{"compound": "a-InGaZnO₄", "system": "In atom (bonded to 6 O at 2.10 to 2.38 Å), defect-free, melt-quenched sample 3", "method": "r2SCAN", "remark": "such values missed their lab check, which had only other elements; a learned potential made the glass", "C_Q (e²qQ/h) of ¹¹⁵In [MHz]": -109, "quadrupolar asymmetry": 0.65}